[LDA] zinc- and tantalum-codoped wurtzite AlN, with 25% and 12.5% of cation sites occupied, respectively, stress-free, one quasi-random Al30Zn12Ta6N48 cell, single domain (remark: not checked against measurements): elastic constant C11 = 314 GPa, elastic constant C12 = 140 GPa, elastic constant C13 = 119 GPa, elastic constant C33 = 273 GPa, elastic constant C44 = 85 GPa
[r2SCAN+rVV10] wurtzite AlN with Gd on 16.7% of the cation sites, stress-free, one quasi-random Al40Gd8N48 cell, single domain (remark: not checked against measurements): elastic constant C11 = 312 GPa, elastic constant C12 = 137 GPa, elastic constant C13 = 115 GPa, elastic constant C33 = 302 GPa, elastic constant C44 = 92 GPa
[GGA-PBEsol] polar orthorhombic (Pca21) Hf0.25Zr0.75O2, stress-free, one quasi-random Zr24Hf8O64 cell, single domain, axis 1 the long one and 3 along the polarization as counted from fluorite (remark: not checked against measurements): elastic constant C11 = 375 GPa, elastic constant C22 = 382 GPa, elastic constant C33 = 370 GPa, elastic constant C23 = 127 GPa, elastic constant C13 = 114 GPa, elastic constant C12 = 149 GPa
[r2SCAN+rVV10] polar orthorhombic ZrO2 (space group 29) with cation-site B at 12.5% and compensating O vacancies on 3.12% of the O sublattice, stress-free, one quasi-random Zr28B4O62 cell, single domain, axis 1 the long one and 3 along the polarization as counted from fluorite (remark: not checked against measurements; the polar phase is strongly distorted): elastic constant C11 = 296 GPa, elastic constant C22 = 299 GPa, elastic constant C33 = 343 GPa, elastic constant C23 = 100 GPa, elastic constant C13 = 99 GPa, elastic constant C12 = 99 GPa
[LDA] polar orthorhombic (Pca21) ZrO2 with Y on 6.25% of the cation sites and Ta on 6.25% of the cation sites, (001) film at +2% biaxial strain, one quasi-random Zr28Y2Ta2O64 cell, single domain, axis 1 the long one and 3 along the polarization as counted from fluorite (remark: not checked against measurements): elastic constant C11 = 299 GPa, elastic constant C22 = 364 GPa, elastic constant C33 = 332 GPa, elastic constant C23 = 113 GPa, elastic constant C13 = 92 GPa, elastic constant C12 = 102 GPa
[LDA] polar orthorhombic HfO2 (space group 29) with cation-site Ba at 3.12% and compensating O vacancies on 1.56% of the O sublattice, (001) film at 0% biaxial strain, one quasi-random Hf31BaO63 cell, single domain, axis 1 the long one and 3 along the polarization as counted from fluorite (remark: not checked against measurements): elastic constant C11 = 406 GPa, elastic constant C22 = 379 GPa, elastic constant C33 = 376 GPa, elastic constant C23 = 127 GPa, elastic constant C13 = 127 GPa, elastic constant C12 = 158 GPa
[GGA-PBEsol] wurtzite ZnO with Na on 4.17% of the cation sites and Al on 4.17% of the cation sites, stress-free, one quasi-random Zn44Na2Al2O48 cell, single domain (remark: not checked against measurements): elastic constant C11 = 196 GPa, elastic constant C12 = 118 GPa, elastic constant C13 = 104 GPa, elastic constant C33 = 206 GPa, elastic constant C44 = 36 GPa
[LDA] wurtzite-structure Ga0.75Sc0.25N with 4.17% of its cation sites occupied by B, stress-free, one quasi-random Ga34Sc12B2N48 cell, single domain (remark: not checked against measurements): elastic constant C11 = 309 GPa, elastic constant C12 = 150 GPa, elastic constant C13 = 128 GPa, elastic constant C33 = 271 GPa, elastic constant C44 = 82 GPa
[LDA] O-deficient orthorhombic Pca2_1 HfO2 with uncompensated vacancies on 1.56% of the O sites, (111) film at 0% biaxial strain, Hf32O63 cell, single domain, axis 1 the long one and 3 along the polarization as counted from fluorite (remark: not checked against measurements): elastic constant C11 = 428 GPa, elastic constant C22 = 411 GPa, elastic constant C33 = 386 GPa, elastic constant C23 = 137 GPa, elastic constant C13 = 135 GPa, elastic constant C12 = 174 GPa
[r²SCAN] wurtzite Al0.75Sc0.25N with Lu on 8.33% of the cation sites, stress-free, one quasi-random Al32Sc12Lu4N48 cell, single domain (remark: not checked against measurements): elastic constant C11 = 302 GPa, elastic constant C12 = 146 GPa, elastic constant C13 = 128 GPa, elastic constant C33 = 224 GPa, elastic constant C44 = 100 GPa
[HSE] magnesium- and hafnium-codoped wurtzite AlN, with 25% and 25% of cation sites occupied, respectively, stress-free, one quasi-random Al24Mg12Hf12N48 cell, single domain (remark: not checked against measurements): elastic constant C11 = 275 GPa, elastic constant C12 = 137 GPa, elastic constant C13 = 127 GPa, elastic constant C33 = 153 GPa, elastic constant C44 = 100 GPa
[r2SCAN+rVV10] polar orthorhombic (Pca21) Hf0.5Zr0.5O2 with Lu on 6.25% of the cation sites and compensating vacancies on 1.56% of the O sites, (001) film at 0% biaxial strain, one quasi-random Hf15Zr15Lu2O63 cell, single domain, axis 1 the long one and 3 along the polarization as counted from fluorite (remark: not checked against measurements): elastic constant C11 = 379 GPa, elastic constant C22 = 390 GPa, elastic constant C33 = 386 GPa, elastic constant C23 = 130 GPa, elastic constant C13 = 118 GPa, elastic constant C12 = 152 GPa
[HSE] w-AlN with 16.7% B on the cation sublattice, ordered as complete columns parallel to c, stress-free, Al40B8N48 cell, single domain (remark: not checked against measurements): elastic constant C11 = 444 GPa, elastic constant C12 = 153 GPa, elastic constant C13 = 125 GPa, elastic constant C33 = 389 GPa, elastic constant C44 = 141 GPa
[LDA] polar orthorhombic (Pca21) HfO2 with La on 6.25% of the cation sites, Y on 6.25% of the cation sites and compensating vacancies on 3.12% of the O sites, stress-free, one quasi-random Hf28La2Y2O62 cell, single domain, axis 1 the long one and 3 along the polarization as counted from fluorite (remark: not checked against measurements): elastic constant C11 = 367 GPa, elastic constant C22 = 391 GPa, elastic constant C33 = 394 GPa, elastic constant C23 = 145 GPa, elastic constant C13 = 134 GPa, elastic constant C12 = 160 GPa
[GGA-PBEsol] O-deficient orthorhombic Pca2_1 Hf0.5Zr0.5O2 with uncompensated vacancies on 3.12% of the O sites, stress-free, one quasi-random Hf16Zr16O62 cell, single domain, axis 1 the long one and 3 along the polarization as counted from fluorite (remark: not checked against measurements): elastic constant C11 = 374 GPa, elastic constant C22 = 370 GPa, elastic constant C33 = 339 GPa, elastic constant C23 = 121 GPa, elastic constant C13 = 114 GPa, elastic constant C12 = 152 GPa
[r2SCAN+rVV10] wurtzite-structure Al0.75Sc0.25N with 2.08% of its cation sites occupied by La, stress-free, one quasi-random Al35Sc12LaN48 cell, single domain (remark: not checked against measurements): elastic constant C11 = 317 GPa, elastic constant C12 = 145 GPa, elastic constant C13 = 127 GPa, elastic constant C33 = 250 GPa, elastic constant C44 = 98 GPa
[r2SCAN+rVV10] wurtzite Al0.75Sc0.25N carrying Hf on the cation sublattice at 2.08% site occupancy and C on the anion sublattice at 2.08% site occupancy, stress-free, one quasi-random Al35Sc12HfCN47 cell, single domain (remark: not checked against measurements): elastic constant C11 = 328 GPa, elastic constant C12 = 151 GPa, elastic constant C13 = 130 GPa, elastic constant C33 = 235 GPa, elastic constant C44 = 106 GPa
[LDA] polar orthorhombic Hf0.5Zr0.5O2 (space group 29) with cation-site Gd at 6.25% and compensating O vacancies on 1.56% of the O sublattice, (111) film at +2% biaxial strain, one quasi-random Hf15Zr15Gd2O63 cell, single domain, axis 1 the long one and 3 along the polarization as counted from fluorite (remark: not checked against measurements): elastic constant C11 = 338 GPa, elastic constant C22 = 373 GPa, elastic constant C33 = 367 GPa, elastic constant C23 = 119 GPa, elastic constant C13 = 104 GPa, elastic constant C12 = 130 GPa
[GGA-PBEsol] polar orthorhombic ZrO2 (space group 29) with cation-site Y at 12.5% and compensating O vacancies on 3.12% of the O sublattice, (111) film at 0% biaxial strain, one quasi-random Zr28Y4O62 cell, single domain, axis 1 the long one and 3 along the polarization as counted from fluorite (remark: not checked against measurements; a more distorted form of the stress-free polar phase is lower): elastic constant C11 = 327 GPa, elastic constant C22 = 351 GPa, elastic constant C33 = 363 GPa, elastic constant C23 = 129 GPa, elastic constant C13 = 115 GPa, elastic constant C12 = 138 GPa
[GGA-PBEsol] polar orthorhombic (Pca21) HfO2 with Si on 6.25% of the cation sites, with the dopants filling adjacent cation planes in turn, normal to the polar phase's b axis, stress-free, Hf30Si2O64 cell, single domain, axis 1 the long one and 3 along the polarization as counted from fluorite (remark: not checked against measurements; linear only in small strains): elastic constant C11 = 311 GPa, elastic constant C22 = 386 GPa, elastic constant C33 = 388 GPa, elastic constant C23 = 138 GPa, elastic constant C13 = 101 GPa, elastic constant C12 = 136 GPa
[r²SCAN] wurtzite-structure ZnO with 25% of its cation sites occupied by Cd, (0001) film at -1% biaxial strain, one quasi-random Zn36Cd12O48 cell, single domain (remark: not checked against measurements): elastic constant C11 = 186 GPa, elastic constant C12 = 123 GPa, elastic constant C13 = 112 GPa, elastic constant C33 = 202 GPa, elastic constant C44 = 29 GPa
[LDA] magnesium- and tantalum-codoped wurtzite AlN, with 16.7% and 8.33% of cation sites occupied, respectively, (0001) film at -1% biaxial strain, one quasi-random Al36Mg8Ta4N48 cell, single domain (remark: not checked against measurements): elastic constant C11 = 344 GPa, elastic constant C12 = 149 GPa, elastic constant C13 = 120 GPa, elastic constant C33 = 299 GPa, elastic constant C44 = 94 GPa
[GGA-PBEsol] polar orthorhombic ZrO2 (space group 29) with cation-site Al at 6.25% and compensating O vacancies on 1.56% of the O sublattice, (001) film at -1% biaxial strain, one quasi-random Zr30Al2O63 cell, single domain, axis 1 the long one and 3 along the polarization as counted from fluorite (remark: not checked against measurements): elastic constant C11 = 345 GPa, elastic constant C22 = 378 GPa, elastic constant C33 = 391 GPa, elastic constant C23 = 137 GPa, elastic constant C13 = 109 GPa, elastic constant C12 = 151 GPa
[HSE] Mg-doped wurtzite Al0.67Sc0.33N with 6.25% cation substitution and compensating N vacancies on 2.08% of N sites, stress-free, one quasi-random Al29Sc16Mg3N47 cell, single domain (remark: not checked against measurements): elastic constant C11 = 287 GPa, elastic constant C12 = 141 GPa, elastic constant C13 = 124 GPa, elastic constant C33 = 181 GPa, elastic constant C44 = 96 GPa
[r2SCAN+rVV10] polar orthorhombic (Pca21) HfO2 with Zr on 50% of the cation sites, with the dopants filling adjacent cation planes in turn, normal to the polar phase's b axis, stress-free, Hf16Zr16O64 cell, single domain, axis 1 the long one and 3 along the polarization as counted from fluorite (remark: not checked against measurements): elastic constant C11 = 396 GPa, elastic constant C22 = 405 GPa, elastic constant C33 = 392 GPa, elastic constant C23 = 131 GPa, elastic constant C13 = 116 GPa, elastic constant C12 = 154 GPa
[r²SCAN] polar orthorhombic (space group No. 29) Hf0.5Zr0.5O2 co-substituted with Al (12.5% of cation sites) and Si (6.25% of cation sites) plus compensating O-site vacancies (3.12% of O sites), stress-free, one quasi-random Hf13Zr13Al4Si2O62 cell, single domain, axis 1 the long one and 3 along the polarization as counted from fluorite (remark: not checked against measurements; the polar phase is strongly distorted): elastic constant C11 = 229 GPa, elastic constant C22 = 323 GPa, elastic constant C33 = 344 GPa, elastic constant C23 = 123 GPa, elastic constant C13 = 76 GPa, elastic constant C12 = 94 GPa
[LDA] Gd- and Nb-codoped o-ZrO2 (Pca2₁), Gd at 6.25% and Nb at 6.25% of the cation sublattice, stress-free, one quasi-random Zr28Gd2Nb2O64 cell, single domain, axis 1 the long one and 3 along the polarization as counted from fluorite (remark: not checked against measurements): elastic constant C11 = 387 GPa, elastic constant C22 = 384 GPa, elastic constant C33 = 360 GPa, elastic constant C23 = 131 GPa, elastic constant C13 = 126 GPa, elastic constant C12 = 161 GPa
[HSE] magnesium- and hafnium-codoped wurtzite Al0.67Sc0.33N, with 8.33% and 8.33% of cation sites occupied, respectively, stress-free, one quasi-random Al24Sc16Hf4Mg4N48 cell, single domain (remark: not checked against measurements): elastic constant C11 = 286 GPa, elastic constant C12 = 152 GPa, elastic constant C13 = 136 GPa, elastic constant C33 = 140 GPa, elastic constant C44 = 108 GPa
[GGA-PBEsol] wurtzite AlN with O on 6.25% of the anion sites and compensating vacancies on 2.08% of the cation sites, (0001) film at -3% biaxial strain, Al47N45O3 cell, single domain (remark: not checked against measurements): elastic constant C11 = 411 GPa, elastic constant C12 = 172 GPa, elastic constant C13 = 108 GPa, elastic constant C33 = 419 GPa, elastic constant C44 = 93 GPa
[r²SCAN] wurtzite ZnO with Be on 41.7% of the cation sites, stress-free, one quasi-random Zn28Be20O48 cell, single domain (remark: not checked against measurements): elastic constant C11 = 262 GPa, elastic constant C12 = 127 GPa, elastic constant C13 = 115 GPa, elastic constant C33 = 273 GPa, elastic constant C44 = 62 GPa
[r²SCAN] wurtzite Al0.67Sc0.33N with Y on 8.33% of the cation sites, (0001) film at +2% biaxial strain, one quasi-random Al28Sc16Y4N48 cell, single domain (remark: not checked against measurements): elastic constant C11 = 264 GPa, elastic constant C12 = 135 GPa, elastic constant C13 = 127 GPa, elastic constant C33 = 158 GPa, elastic constant C44 = 110 GPa
[r²SCAN] wurtzite GaN with Sc on 41.7% of the cation sites, (0001) film at +1% biaxial strain, one quasi-random Ga28Sc20N48 cell, single domain (remark: not checked against measurements): elastic constant C11 = 266 GPa, elastic constant C12 = 133 GPa, elastic constant C13 = 122 GPa, elastic constant C33 = 179 GPa, elastic constant C44 = 82 GPa